Simulation summary

crystal & space group & case & observed & method & remark & result \\
\hline
CuZr$_{12}$Sn$_3$O$_{32}$ & I-43m & - & - & r2SCAN meta-GGA & - & B$_0$ 226 GPa \\
HfTiAl$_6$ & P4/mmm & - & - & r2SCAN meta-GGA & - & modulus of rigidity 95 GPa; modulus of elasticity 224 GPa \\
AgSbN$_2$ & I-42d & - & - & r2SCAN meta-GGA & - & formation energy 0.6 eV per atom \\
V$_2$O$_3$ & Ibca & (111)-oriented surface, on: cation & - & r2SCAN+U & with the H2O split & adsorption energy of H$_2$O at a cation site -1.19 eV; cation-site adsorption energy of CO relative to that of H$_2$O 0.46 eV \\
Ca$_8$P$_5$Se & I-4 & - & - & r2SCAN+rVV10 & - & modulus of rigidity 32 GPa; modulus of elasticity 80 GPa \\
RbSc$_3$Te$_4$ & P6$_3$/mmc & - & - & r2SCAN meta-GGA & - & calculated bandgap 0.0 eV \\
Cu$_2$P$_7$ & C2/m & Bi$_{P}$ & - & the study of a defect (r2SCAN, against HSE06's band edges) & - & formation energy of the defect with the Fermi level at mid-gap, under growth conditions that favour it 0.53 eV \\
TiMo$_4$ & R-3m & - & - & r2SCAN meta-GGA & 54% if the elements aren't told apart & dominant facet family's share of the equilibrium crystal shape (ECS) area 27.6 % \\
CrSi2-type NbGe$_2$ & - & (11-21)-oriented surface & - & RPBE & - & N adsorption energy (RPBE) -0.38 eV \\
Mg$_3$AuGa$_3$ & C2/m & (11-2)-oriented surface & - & r2SCAN meta-GGA & - & specific surface energy 0.8 J m⁻² \\
La3Pd2Cu3 & P-62m & - & - & r2SCAN+rVV10 & - & mass per unit volume 7.90 g/cm³; ΔE vs. competing phases 99 meV/atom; cohesive energy per atom 4.63 eV per atom; D(E$_F$) 0.55 per eV per atom \\
vysotskite (PdS) & P4$_2$/m & - & formation enthalpy -75 kJ/mol & r2SCAN meta-GGA & - & formation energy -0.5 eV per atom \\
Ba$_2$Y$_2$O$_5$ & C2/m & neutral Va$_{O}$, O-rich & - & r2SCAN meta-GGA & - & energy of formation 6.5 eV \\
AcPtI & P-3m1 & start: r²SCAN & - & G₀W₀@r2SCAN & - & lowest direct E$_g$^QP (G0W0 from r2SCAN) 1.26 eV; lowest direct bandgap relative to the fundamental bandgap (one-shot GW from r2SCAN) 0.17 eV \\
Ba$_3$Mo$_2$O$_9$ & R-3c & P$_{i}$ & - & the study of a defect (r2SCAN, against HSE06's band edges) & - & formation energy of the defect with the Fermi level at mid-gap, under growth conditions that favour it 2.59 eV; interstitial E$_f$ at E$_F$ = E$_g$/2 (elemental chemical potential) -0.47 eV \\
K2Pd2Sn & R-3m & (0001) surface & - & RPBE & - & H adsorption energy (RPBE) -0.12 eV; S adsorption energy (RPBE) -1.391 eV; RPBE adsorption energy of H relative to that of S 1.27 eV \\